Calculations on t-phase ZrO₂ (space group P42/nmc) (-3% biaxial strain relative to the polar phase's (001) plane, lowest-energy orientation for this phase) with r²SCAN+rVV10 (remark: not checked against measurements) yield a smallest pseudocubic lattice constant of 4.909 Å, an intermediate pseudo-cubic cell parameter of 5.113 Å and a longest pseudocubic lattice parameter of 5.245 Å.

With r²SCAN+rVV10, we obtain for the non-polar Pbcn phase of HfO₂ (+2% biaxial strain relative to the polar phase's (001) plane, lowest-energy orientation for this phase) (remark: not checked against measurements) a smallest pseudocubic lattice constant of 5.119 Å, an intermediate pseudo-cubic cell parameter of 5.336 Å and a longest pseudocubic lattice parameter of 5.524 Å.

Calculations on monoclinic Hf₀.₅Zr₀.₅O₂ (P21/c) (in-plane lattice fixed to the polar phase's (001) plane at 0% biaxial strain, most stable orientation of this phase, one Hf₁₆Zr₁₆O₆₄ special quasirandom structure) with DFT (PBEsol) (remark: not checked against measurements) yield a smallest pseudocubic lattice constant of 5.034 Å, an intermediate pseudo-cubic cell parameter of 5.242 Å and a longest pseudocubic lattice parameter of 5.276 Å.

With DFT (PBEsol), we obtain for monoclinic (P21/c) ZrO2 with Ge on 6.25% of the cation sites (clamped to the polar phase's (001) plane at -3% biaxial strain, in its own lowest orientation, one quasi-random Zr30Ge2O64 cell) (remark: not checked against measurements) a smallest pseudocubic lattice constant of 4.882 Å, an intermediate pseudo-cubic cell parameter of 5.121 Å and a longest pseudocubic lattice parameter of 5.417 Å.

With DFT-LDA, we obtain for m-HfO₂ (space group P21/c) with substitutional Gd at 12.5% and Ge at 6.25% of cation sites plus charge-compensating vacancies at 3.12% of O sites (fully relaxed Hf₂₆Gd₄Ge₂O₆₂ supercell, one special quasi-random structure) (remark: not checked against measurements; a more distorted form of the stress-free monoclinic phase is lower) a smallest pseudocubic lattice constant of 5.094 Å, an intermediate pseudo-cubic cell parameter of 5.122 Å and a longest pseudocubic lattice parameter of 5.288 Å.

With r2SCAN meta-GGA, we obtain for tetragonal (P42/nmc) Hf0.5Zr0.5O2 with V on 6.25% of the cation sites and N on 3.12% of the anion sites (stress-free, one quasi-random Hf15Zr15V2O62N2 cell) (remark: not checked against measurements; the tetragonal cell is distorted, and is tetragonal only on average; the atoms moved further after the cell was relaxed, which leaves some stress) a smallest pseudocubic lattice constant of 5.066 Å, an intermediate pseudo-cubic cell parameter of 5.074 Å and a longest pseudocubic lattice parameter of 5.232 Å.

Calculations on tetragonal (P42/nmc) HfO₂:Ba with Ba at a cation-site fraction of 3.12% and compensating V_O at an O-site fraction of 1.56% (fully relaxed Hf₃₁BaO₆₃ supercell, one special quasi-random structure) with HSE06 hybrid DFT (remark: not checked against measurements; the tetragonal cell is distorted, and is tetragonal only on average) yield a smallest pseudocubic lattice constant of 5.104 Å, an intermediate pseudo-cubic cell parameter of 5.115 Å and a longest pseudocubic lattice parameter of 5.140 Å.

With r2SCAN meta-GGA, we obtain for monoclinic (P21/c) HfO2 with Ce on 6.25% of the cation sites (clamped to the polar phase's (111) plane at +1% biaxial strain, in its own lowest orientation, one quasi-random Hf30Ce2O64 cell) (remark: not checked against measurements; the monoclinic phase is strongly distorted) a smallest pseudocubic lattice constant of 5.088 Å, an intermediate pseudo-cubic cell parameter of 5.212 Å and a longest pseudocubic lattice parameter of 5.461 Å.

With r²SCAN+rVV10, we obtain for P42/nmc-phase Hf₀.₅Zr₀.₅O₂ with 12.5% Gd and 6.25% Ce cation substitution, compensated by vacancies on 3.12% of the O sites (fully relaxed Hf₁₃Zr₁₃Gd₄Ce₂O₆₂ supercell, one special quasi-random structure) (remark: not checked against measurements; the tetragonal cell is distorted, and is tetragonal only on average; nearer to cubic than to tetragonal) a smallest pseudocubic lattice constant of 5.143 Å, an intermediate pseudo-cubic cell parameter of 5.160 Å and a longest pseudocubic lattice parameter of 5.164 Å.

With r²SCAN+rVV10, we obtain for tetragonal (P42/nmc) HfO₂:Gd with Gd at a cation-site fraction of 12.5% and compensating V_O at an O-site fraction of 3.12% (in-plane lattice fixed to the polar phase's (111) plane at -2% biaxial strain, most stable orientation of this phase, one Hf₂₈Gd₄O₆₂ special quasirandom structure) (remark: not checked against measurements; the tetragonal cell is distorted, and is tetragonal only on average) a smallest pseudocubic lattice constant of 5.101 Å, an intermediate pseudo-cubic cell parameter of 5.105 Å and a longest pseudocubic lattice parameter of 5.110 Å.

Calculations on tetragonal (P42/nmc) Hf₀.₅Zr₀.₅O₂ doped with 18.8 at.% Ti (cation basis) (fully relaxed Hf₁₃Zr₁₃Ti₆O₆₄ supercell, one special quasi-random structure) with r2SCAN meta-GGA (remark: not checked against measurements; the tetragonal cell is distorted, and is tetragonal only on average) yield a smallest pseudocubic lattice constant of 5.040 Å, an intermediate pseudo-cubic cell parameter of 5.046 Å and a longest pseudocubic lattice parameter of 5.287 Å.

Calculations on orthorhombic antipolar HfO₂ (space group No. 61, Pbca) containing scandium on 12.5% and niobium on 12.5% of its cation sites (fully relaxed Hf₂₄Sc₄Nb₄O₆₄ supercell, one special quasi-random structure) with r2SCAN meta-GGA (remark: not checked against measurements) yield a smallest pseudocubic lattice constant of 4.981 Å, an intermediate pseudo-cubic cell parameter of 5.046 Å and a longest pseudocubic lattice parameter of 5.209 Å.

With r²SCAN+rVV10, we obtain for tetragonal (P42/nmc) ZrO₂:Al with Al at a cation-site fraction of 6.25% and compensating V_O at an O-site fraction of 1.56% (in-plane lattice fixed to the polar phase's (111) plane at 0% biaxial strain, most stable orientation of this phase, one Zr₃₀Al₂O₆₃ special quasirandom structure) (remark: not checked against measurements) a smallest pseudocubic lattice constant of 5.067 Å, an intermediate pseudo-cubic cell parameter of 5.075 Å and a longest pseudocubic lattice parameter of 5.218 Å.

Calculations on monoclinic (P21/c) HfO2 with Zr on 25% of the cation sites (stress-free, one quasi-random Hf24Zr8O64 cell) with r2SCAN meta-GGA yield a smallest pseudocubic lattice constant of 5.123 Å, an intermediate pseudo-cubic cell parameter of 5.192 Å and a longest pseudocubic lattice parameter of 5.303 Å.

Calculations on tetragonal (P42/nmc) ZrO2 with Ti on 6.25% of the cation sites (clamped to the polar phase's (001) plane at -3% biaxial strain, in its own lowest orientation, one quasi-random Zr30Ti2O64 cell) with r2SCAN meta-GGA (remark: not checked against measurements) yield a smallest pseudocubic lattice constant of 4.901 Å, an intermediate pseudo-cubic cell parameter of 5.129 Å and a longest pseudocubic lattice parameter of 5.293 Å.

Calculations on magnesium-doped ZrO₂, antipolar orthorhombic phase (Pbca), 3.12% of cation sites doped, 1.56% of oxygen sites vacant as compensation (in-plane lattice fixed to the polar phase's (111) plane at 0% biaxial strain, most stable orientation of this phase, one Zr₃₁MgO₆₃ special quasirandom structure) with r2SCAN meta-GGA (remark: not checked against measurements) yield a smallest pseudocubic lattice constant of 5.056 Å, an intermediate pseudo-cubic cell parameter of 5.107 Å and a longest pseudocubic lattice parameter of 5.276 Å.